Simulation summary

Q: What does r2SCANh give for cubic hafnium tungstate (remark: without LO-TO splitting)?
A: The highest optical phonon frequency at Γ is 1059 cm⁻¹.

Q: What does r2SCANh give for Rb3Hf3Ge3TaO16 [R3m]?
A: The calculated VBM–CBM gap is 5.35 eV.

Task: estimate the r2SCAN meta-GGA result for the (10-10) surface plane of Be31 O32 Zn1 [P3m1].
Answer: surface energy σ 1.45 J/m^2

Task: estimate the r2SCAN meta-GGA result for Mg4 N12 O1 P6 [I-43m].
Answer: density ρ 2.93 g/cc, formation energy with respect to competing phases -45 meV per atom and E_coh 4.88 eV/atom

Q: What does r2SCAN meta-GGA give for the (010) surface plane of Ag3 Al10 Na4 Si4 [Cmmm]?
A: The surface energy σ is 0.27 J/m^2.

Task: estimate the r2SCAN meta-GGA result for the (311) surface of Li2Ti5N7 [C2/m].
Answer: surface energy σ 1.27 J/m^2

Q: What does r2SCAN, with independent particles give for Bi5 O12 Sn2 [C2/m]?
A: The film extinction coefficient at 365 nm is 0.31 and the refractive index n of the film at 365 nm is 2.70.

Task: estimate the HSE06 hybrid DFT result for Cd1 Cs2 Cu1 In1 S4 [Cc].
Answer: calculated VBM–CBM gap 2.52 eV